First-principles data

PBEsol predicts that LiZnP (space group F-43m) (remark: doubtful) has a Tr(κ_L)/3 at 300 K with zero isotopic mass variance of 10.39 W/(m·K).

PBEsol gives InP a Tr(κ_L)/3 at 300 K with zero isotopic mass variance of 63.75 W/(m·K).